With RPBE//rev-vdW-DF2, we obtain for the reaction Ru(Me-amd)2(CO)2* → Ru(Me-amd)(CO)2* + Me-amd* on Ru(0001) precovered with 10.1 H per nm² (1.59 nm² cell, Me-amd: N,N'-dimethylacetamidinate) (remark: the search may have missed a lower arrangement of the layer; DFT didn't follow the whole path; the clean surface's value is doubtful) an energy of the transition state less that on the clean surface, both relative to the gas of 0.84 eV.
With transition-state theory on r²SCAN+rVV10 (no better than guessing on published processes), we obtain for the initial uptake of (benzene)(1,3-cyclohexadiene)ruthenium after the inhibitor aniline (100 Pa; a full layer wherever it stays) on bare TiN(100) versus amorphous Si3N4 with 4.3 NH2 and 4.3 NH per nm² (precursor at 10 Pa) (remark: this method missed its lab check on sticking probabilities; first steps on ideal surfaces, not a film's selectivity; one patch of a glass that a learned potential made; the limits are for a further step that takes 1 s or no time; the slab has a lower form; this approach missed its lab check on selectivity; uptake on Si3N4 may be too low; uptake on TiN(100) may be too low) a lower limit of log10 of the uptake rate on TiN(100) over that on Si3N4 (150 °C) of -49.1, a lower limit of log10 of the uptake rate on TiN(100) over that on Si3N4 (250 °C) of -39.8, a lower limit of log10 of the uptake rate on TiN(100) over that on Si3N4 (350 °C) of -33.4, a upper limit of log10 of the uptake rate on TiN(100) over that on Si3N4 (150 °C) of -44.5, a upper limit of log10 of the uptake rate on TiN(100) over that on Si3N4 (250 °C) of -33.2 and a upper limit of log10 of the uptake rate on TiN(100) over that on Si3N4 (350 °C) of -25.8.
Calculations on the intermediate in the aqueous cleavage of the In-As bond of In(OH)2(H2O)-AsH2 (a cluster model of InAs) by acid hydrolysis with H3O⁺ (3 further explicit waters, etchant at 1 mol/L, hydrolysis; at this point: with the bond whole and no new group other than water on the metal) with ωB97M-V/SMD//B3LYP-D4 yield a In-As Wiberg bond order (bond to the leaving group) of 0.62, an intrinsic atomic orbital charge on the central In of 1.48 e and an intrinsic atomic orbital charge on the leaving As of 0.34 e.
With ωB97M-V/SMD//B3LYP-D4, we obtain for the aqueous cleavage of the Si-O bond of Si(OH)2F-OSi(OH)3 (a cluster model of SiO2) by F⁻ (3 further explicit waters, etchant at 1 mol/L, associative path) (remark: this method missed its lab check) an electronic energy of the reactant complex relative to the separated reactants of -91.3 kJ/mol, an electronic energy of the first transition state relative to the separated reactants (Si-F forms) of -77.8 kJ/mol, an electronic energy of the intermediate relative to the separated reactants (adduct) of -103.1 kJ/mol, an electronic energy of the second transition state relative to the separated reactants (Si-O breaks) of -31.7 kJ/mol and an electronic energy of the product complex relative to the separated reactants of -94.9 kJ/mol.
With r²SCAN+rVV10, we obtain for the reaction Ru(EtCp)(dmpd) → C14H19Ru* + H* (by C-H scission, with the H going to the surface's N; Ru(EtCp)(dmpd) = (2,4-dimethylpentadienyl)(ethylcyclopentadienyl)ruthenium) on clean (100) surface of TiN (cell footprint 1.16 nm²) (remark: not checked against measurements) a reaction energy (from the separated reactants to the adsorbed products) of -0.44 eV.
Calculations on solute Ni atoms in TiC (#225) (rich limits from the elemental reference phases or the onset of spontaneous vacancy formation, neglecting secondary compound phases) with PBEsol on r²SCAN geometries (remark: not checked against measurements) yield an equilibrium activation energy of diffusion as an interstitial, from its most stable site (Ti-rich) of 3.73 eV and an equilibrium activation energy of diffusion as an interstitial, from its most stable site (C-rich) of 3.58 eV.
Calculations on a free-standing rutile (P42/mnm) TiO<sub>2</sub>(100) slab with 6 cation layers (2×2 cell, with 1 × (O replaced by 2 F) on each face per 54 Å² cell) with one-shot HSE06 on r²SCAN+rVV10 orbitals and geometries (remark: not checked against measurements; one-shot gaps come out too wide in this compound; the k-mesh can miss a band edge) yield an electron affinity (face with the higher vacuum level) of 4.63 eV, an electron affinity (face with the lower vacuum level) of 4.60 eV and a computed band gap (counting any surface states) of 4.21 eV.
With LDA, we obtain for tetragonal ZrO<sub>2</sub>:Lu,Nb (P42/nmc, 12.5% Lu and 12.5% Nb relative to all cations) (relaxed lattice parameters and positions (zero stress), one Zr<sub>24</sub>Lu<sub>4</sub>Nb<sub>4</sub>O<sub>64</sub> SQS, no configurational averaging) (remark: the same calculation in r2SCAN+rVV10 missed its lab check) a mean static permittivity (at fixed strain) of 36.1, a lowest principal static permittivity (at fixed strain) of 24.6, a middle principal static permittivity (at fixed strain) of 37.4 and a highest principal static permittivity (at fixed strain) of 46.3.
With scalar-relativistic PBE0, we obtain for the Al–Cd pair (neutral atoms, isolated) (lowest-energy electronic solution found, vs. two non-interacting atoms) (remark: not checked against measurements) an interaction energy (0.2 Å apart) of 11137.0 eV, an interaction energy (0.25 Å apart) of 6843.3 eV, an interaction energy (0.3 Å apart) of 4525.6 eV, an interaction energy (0.35 Å apart) of 3157.0 eV, an interaction energy (0.4 Å apart) of 2240.7 eV and an interaction energy (0.45 Å apart) of 1608.2 eV.
Calculations on the initial uptake of SiCl4 with no inhibitor on bare Si0.5Ge0.5(100), with buckled dimers (p(2×2)) versus amorphous SiO2 with 4.1 OH per nm² (precursor gas at 10 Pa) with transition-state theory on r²SCAN+rVV10 (no better than guessing on published processes) (remark: this method missed its lab check on sticking probabilities; first steps on ideal surfaces, not a film's selectivity; one patch of a glass that a learned potential made; the reference surface relaxed to a lower form; the slab has a lower form; this approach missed its lab check on selectivity; uptake on bare SiGe is rough) yield a log10 of the uptake rate on bare SiGe over that on SiO2 (400 °C) of 4.9 and a log10 of the uptake rate on bare SiGe over that on SiO2 (500 °C) of 4.2.
Calculations on an O atom (neighbours Ga at 1.82 Å (which has 4 O), Zn at 1.95 Å (4 O), Zn at 1.98 Å (4 O), In at 2.48 Å (5 O)) in amorphous InGaZnO4 (defect-free, quenched sample 4, 1 eV broadening, energy scale calibrated to ZnO's measured peak) with LAK with a full core hole on r²SCAN geometries (remark: such values missed their lab check; a learned potential made the glass) yield an onset of the O K-edge absorption (where the cross-section reaches 0.25 Mb) of 532.21 eV, a centroid of the O K-edge absorption (over 528 to 548 eV) of 538.57 eV, a peak energy of the O K-edge absorption (1st of 3 peaks) of 535.6 eV, a peak energy of the O K-edge absorption (2nd of 3 peaks) of 538.3 eV and a peak energy of the O K-edge absorption (3rd of 3 peaks) of 540.5 eV.
With rev-vdW-DF2, we obtain for cyclo[C(CH<sub>3</sub>)(SiCl<sub>3</sub>)CHCHCHCH]* decomposition to adsorbed methylcyclopentadienyl and SiCl<sub>3</sub>* over Si-terminated PtSi(011) (indexed with b < a < c) (remark: not checked against measurements) a reaction energy (each species adsorbed separately) of -0.60 eV.
With binary-encounter-Bethe (BEB) theory on Hartree-Fock orbitals with an ωB97M-V threshold, we obtain for gaseous Co(CO)2 (name: dicarbonylcobalt) (remark: not checked against measurements; Hartree-Fock's electronic state may differ from DFT's) an electron-impact ionization rate coefficient (Maxwellian electrons, kT = 2 eV) of 5.3e-16 m³/s, an electron-impact ionization rate coefficient (Maxwellian electrons, kT = 3 eV) of 2.5e-15 m³/s, an electron-impact ionization rate coefficient (Maxwellian electrons, kT = 5 eV) of 1.2e-14 m³/s and an electron-impact ionization rate coefficient (Maxwellian electrons, kT = 10 eV) of 5.3e-14 m³/s.
Calculations on the post-reactive complex in the gas-phase abstraction reaction of H atoms with VCl<sub>4</sub> to give VCl<sub>3</sub> and HCl (spin triplet) with PBE0-D3(BJ)//ωB97X-D3(BJ) (remark: not checked against measurements) yield an enthalpy at 298 K relative to the separated reactants of -196.1 kJ/mol.
With optB88-vdW//rev-vdW-DF2, we obtain for the elementary step SiI<sub>3</sub>* → SiI<sub>2</sub>* + I* on the Ru/Si-terminated (110) surface of RuSi in the CsCl structure type (remark: the same calculation in rev-vdW-DF2 missed its lab check) an activation barrier from the adsorbed reactant of 0.14 eV.
Calculations on the reaction of the adsorbed tetramethylethylenediamine complex Co(tmeda)Cl<sub>2</sub> with adsorbed Al(CH<sub>3</sub>)<sub>2</sub> to yield the adsorbates Co(tmeda)Cl and Al(CH<sub>3</sub>)<sub>2</sub>Cl on CoAl(110) terminated by aluminum and cobalt (tmeda: tetramethylethylenediamine) with r²SCAN+rVV10//rev-vdW-DF2 (remark: the same calculation in rev-vdW-DF2 missed its lab check; the energy of spin polarization is rev-vdW-DF2's; may be too high, as its change with spin is borrowed; only an estimate, as no saddle converged; the slab's lower magnetic state isn't used; the top lies below the separated reactants or products) yield an activation barrier from the separately adsorbed reactants of -0.02 eV.
With LDA on r²SCAN+rVV10 geometries, we obtain for an unsupported (001) nanosheet comprising 6 cationic layers of orthorhombic Pca21-HfO<sub>2</sub> (polar axis c, 1×2 cell, with 2 × (OH⁻ added on the positive face and H⁺ added on the negative face), doped with 1 N for O and 1 F for O per 52 Å² cell, dopants in the outermost cation layer at the polarization's positive face) (remark: the same calculation in r2SCAN+rVV10 missed its lab check; includes a lasting rearrangement of the host) a segregation energy from the film's middle (negative if favorable) of -1.075 eV per N.
Calculations on an In atom (neighbours O at 2.11, 2.15, 2.19, 2.23, 2.25 and 2.49 Å; nearest metal Ga at 3.20 Å; 4.5 Å from the defect) at an O vacancy holding one H (charge 0; as H on metal; the missing O was bonded to 1 In, 1 Ga and 1 Zn; nearest metals Ga at 1.8 Å, In at 2.1 Å, Zn at 2.5 Å, Ga at 2.9 Å and Zn at 3.1 Å) in amorphous mixed oxide of indium, gallium and zinc in the atomic proportions 1:2:1 with r2SCAN (remark: a learned potential made the glass; it may ionize in a larger cell; this form is never the stable one in HSE06) yield a net s spin on the atom (in its PAW sphere) of 0.008 electrons, a net p spin on the atom (in its PAW sphere) of 0.003 electrons and a net d spin on the atom (in its PAW sphere) of 0.001 electrons.
Calculations on fluorine adatom on germanium (110) whose top-layer atoms each carry one hydrogen atom (areal density of adsorbates: 0.74 nm⁻²) with r²SCAN+rVV10 (remark: not checked against measurements; at best metastable, as a reacted form is lower in r2SCAN+rVV10; a bond of the surface opens) yield an adsorption energy (negative if bound) of -2.83 eV and an adsorption energy (against half a free F2 molecule) of -1.97 eV.
Calculations on an isolated pair of neutral Ne and Bi atoms (lowest electronic state found, relative to the separate atoms) with scalar-relativistic MP2 (remark: not checked against measurements; lacks spin-orbit coupling, which matters here) yield an interaction energy (2.6 Å apart) of 0.471 eV, an interaction energy (2.8 Å apart) of 0.253 eV, an interaction energy (3 Å apart) of 0.132 eV, an interaction energy (3.25 Å apart) of 0.055 eV and an interaction energy (3.5 Å apart) of 0.020 eV.
With RPBE, we obtain for a hydrogen adatom on nickel (100) (remark: not checked against measurements) an adsorption energy from the free atom (negative if bound) of -2.624 eV.
Calculations on the reaction SiH4* + Cl* → SiH3* + HCl* on Mo/Si-terminated tetragonal MoSi2(110) with harmonic transition-state theory on RPBE//rev-vdW-DF2 yield a log10 of the forward rate constant in s⁻¹ (200 °C, per site at unit coverages) of 0.5, a log10 of the forward rate constant in s⁻¹ (300 °C, per site at unit coverages) of 2.6, a log10 of the forward rate constant in s⁻¹ (400 °C, per site at unit coverages) of 4.1 and a log10 of the backward rate constant in s⁻¹ (300 °C, per site at unit coverages) of 12.3.
With PBE0-D3(BJ), we obtain for gaseous [Zr(NEtMe)4]2 a shortest Zr-N distance (centre to ligand) of 2.048 Å, a longest Zr-N distance (centre to ligand) of 2.476 Å, an intrinsic atomic orbital charge on the central Zr of 1.38 e, a Bader charge on the central Zr of 2.42 e and a distance between the two central atoms of 3.719 Å.
Calculations on an adlayer of Al(CH3) on Al/Ir-terminated IrAl(110) (1.02 nm² cell) with r²SCAN+rVV10//rev-vdW-DF2 (remark: not checked against measurements; the surface itself rearranges; a forced packing, past saturation) yield a mean formation energy per adsorbate (10.8 per nm², against Al(s), CH4(g) and H2(g)) of -0.19 eV.